{"compound": "tetragonal NbRu3Al2", "space_group": "P4/mmm", "method": "r²SCAN", "absolute value of the nuclear quadrupole coupling constant of aluminum [MHz]": 1.31, "highest NQR transition frequency for Al [MHz]": 0.394}
{"compound": "hexagonal Zr6Bi2As", "space_group": "P-62m", "method": "r²SCAN", "ΔE_f [eV/atom]": -0.64}